{"formula": "orthorhombic VTiSi₂", "sg": "#47", "xc": "PET-OMat-S (machine-learned potential)", "remark": "without LO-TO splitting", "highest-frequency Γ mode without LO–TO splitting [cm-1]": 424}